pristine W(100), one impact of a neutral 8 eV He atom, incident along the normal, on a line that passes 1.08 Å from W at the top and 1.44 Å from W 1.5 Å below the top, slab at 0 K; r²SCAN molecular dynamics (remark: not checked against measurements; one trajectory, not a mean); kinetic energy of the reflected He 7.31 eV; share of its energy that the reflected He keeps 91.4 %; exit angle of the reflected He (from the normal) 11 degrees; scattering angle of the reflected He (from its incident direction) 169 degrees